{"compound": "amorphous WO3 with 4.1 OH per nm² (a model of tungsten's native oxide), carrying the product of O-H* + RuCp2 → O-Ru(C5H5)* + CpH", "system": "reaction Ru(C5H5)* + H2 → RuH(C5H5)* + H* (with that H on an atom that held the fragment), supercell area 1.46 nm², p_gas = 10 Pa", "method": "transition-state theory on rev-vdW-DF2//r2SCAN+rVV10", "remark": "not checked against measurements; one patch of a glass that a learned potential made; the path was followed in a higher electronic state; the precursor's own reaction is doubtful", "base-10 logarithm of the unimolecular rate constant from the adsorbed state in s⁻¹ at 250 °C": -0.8}
{"compound": "clean W(110) surface", "system": "reaction AlCl3 → AlCl2* + Cl* at a full inhibitor layer of butanethiol (bound by BuSH → C4H9S* + ½ H2; 6.1 per nm²), less one molecule per cell,, supercell area 1.48 nm², p_gas = 10 Pa", "method": "transition-state theory on rev-vdW-DF2//r2SCAN+rVV10", "remark": "not checked against measurements; from a constrained structure, not a true saddle; the inhibitors move aside, over an unknown barrier; the rate leaves out the wait in a deeper state, so may be far too fast; the reference layer relaxed to a lower form; the top may be a constrained point on the way into the layer; with estimated vibrations", "base-10 logarithm of the unimolecular rate constant from the adsorbed state in s⁻¹ at 250 °C": 3.0}
{"compound": "clean Cu(111) surface", "system": "reaction [C4H2S]H* + RuO4 → [C4H2S]ORuO2(OH)* at a full inhibitor layer of thiophene (bound by thiophene → C4H3S* + ½ H2; 4.7 per nm²), supercell area 1.48 nm², p_gas = 10 Pa", "method": "transition-state theory on rev-vdW-DF2//r2SCAN+rVV10", "remark": "not checked against measurements; the adsorbed precursor is ionized, so this holds only at about one per cell; with estimated vibrations", "base-10 logarithm of the unimolecular rate constant from the adsorbed state in s⁻¹ at 250 °C": 5.8}
{"compound": "clean Co(0001) surface", "system": "reaction [C5H7O2]* + CoCp(CO)2 → [C5H7O2]Co(C5H5)(CO)* + CO (CoCp(CO)2 = dicarbonyl(cyclopentadienyl)cobalt) at a full inhibitor layer of acetylacetone (enol) (bound by Hacac → C5H7O2* + ½ H2; 2.7 per nm²), less one molecule per cell,, supercell area 1.47 nm², p_gas = 10 Pa", "method": "transition-state theory on optB88-vdW//r2SCAN+rVV10", "remark": "not checked against measurements; from a constrained structure, not a true saddle; with estimated vibrations", "base-10 logarithm of the unimolecular rate constant from the adsorbed state in s⁻¹ at 250 °C": 2.2}